Calculated properties

[PBEsol ΔSCF on r2SCAN+rVV10 geometries] uncovered (0001) face of cobalt, surface Co atom (bonded to 9 Co, and to N of the adsorbate; 0.2 Å above the adsorbate-free surface's top heavy atom; one of 2 alike) beside intact adsorbed SiMe2(NMe2)2, 1.19 nm⁻² coverage (remark: its lab check passed, but had no case like this; about the mean of a spin-split line): core-level Co 2p3/2 binding-energy shift (relative to the substrate's own line) = -0.16 eV
[PBEsol ΔSCF on r2SCAN+rVV10 geometries] bare CoSi2(111), ending in a Si-Co-Si trilayer, surface Co atom (bonded to 7 Si, and to Si of the adsorbate; 0.5 Å below the adsorbate-free surface's top heavy atom) beside reacted SiH2(NEt2)2 (split into C8H21N2Si (on Co and Si) and H (on Co)), coverage 0.91 per nm² (remark: its lab check passed, but had no case like this; other products may be lower): core-level Co 2p3/2 binding-energy shift (relative to the substrate's own line) = 0.29 eV